Computed values

r²SCAN gives ordered In0.25Ga0.75Sb0.75As0.25 (space group R3m) (-3% uniaxial strain along [11-20], other dimensions held) an E_strain of 9.190 meV/atom and a uniaxial stress (tension positive) of -3.426 GPa. WC predicts that 2H delafossite silver aluminate (+3.6% shear strain between [11-20] and [1-100]) has an E_strain of 4.916 meV/atom and a σ_shear of 3.947 GPa. GGA-PBEsol gives zinc-blende gallium antimonide (-0.8% biaxial strain in the (001) plane) an E_strain of 1.097 meV/atom and a ⟨σ∥⟩ (tension positive) of -0.687 GPa. SevenNet-0 (machine-learned potential) gives Pb4MgS3Se2 (space group I4mm) (+4.5% shear strain between [100] and [001]) an E_strain of 1.188 meV/atom and a σ_shear of 0.324 GPa. PET-OMat-S (machine-learned potential) gives WNi7 (space group P-6m2) (-1.5% uniaxial strain along [1-100]) an E_strain of 2.081 meV/atom and a uniaxial stress (tension positive) of -3.897 GPa. SevenNet-0 (machine-learned potential) predicts that manganese aluminum boride MAB phase (-1.2% biaxial strain in the (100) plane) has an E_strain of 1.662 meV/atom and a ⟨σ∥⟩ (tension positive) of -2.489 GPa. SevenNet-l3i5 (machine-learned potential) gives CuZnS2O8 (space group C2/m) (+2.25% biaxial strain in the (001) plane, other dimensions held) an E_strain of 5.850 meV/atom and a ⟨σ∥⟩ (tension positive) of 3.336 GPa. PET-MAD-S 1.6 (machine-learned potential) predicts that Ta4SnC2Se (space group P-6m2) (+3% uniaxial strain along [1-100]) has an E_strain of 6.821 meV/atom and a uniaxial stress (tension positive) of 4.850 GPa. rev-vdW-DF2 predicts that GaAs5Se6Te3 (space group P3m1) (+1.5% biaxial strain in the (0001) plane) has an E_strain of 3.009 meV/atom and a ⟨σ∥⟩ (tension positive) of 1.322 GPa. MEAM (force field) predicts that VCo (space group Pm-3m) (+3% uniaxial strain along [111], other dimensions held) has an E_strain of 8.739 meV/atom and a uniaxial stress (tension positive) of 8.050 GPa. GGA-PBEsol predicts that Sn4Ge5Si5 (space group R3m) (-1% biaxial strain in the (0001) plane) has an E_strain of 2.486 meV/atom and a ⟨σ∥⟩ (tension positive) of -1.535 GPa. PET-OMat-S (machine-learned potential) gives MgZn2InGaO6 (space group Pm) (+1.5% biaxial strain in the (001) plane) an E_strain of 4.471 meV/atom and a ⟨σ∥⟩ (tension positive) of 3.782 GPa. PET-MAD-S 1.6 (machine-learned potential) gives GeSi5 (space group P3m1) (-2.4% uniaxial strain along [11-20]) an E_strain of 5.431 meV/atom and a uniaxial stress (tension positive) of -3.601 GPa. PET-OMAD-S (machine-learned potential) gives La3In4Ge2 (space group C2/m) (+3% biaxial strain in the (001) plane) an E_strain of 18.27 meV/atom and a ⟨σ∥⟩ (tension positive) of 3.413 GPa. GGA-PBEsol gives Ba2ZnSeO6 (space group Fm-3m) (-1.2% uniaxial strain along [001]) an E_strain of 0.386 meV/atom and a uniaxial stress (tension positive) of -0.816 GPa. PET-OMat-S (machine-learned potential) gives ordered Ge0.5Sn0.5Te (space group P4/mmm) (+3% shear strain between [001] and [110]) an E_strain of 1.075 meV/atom and a σ_shear of 0.377 GPa.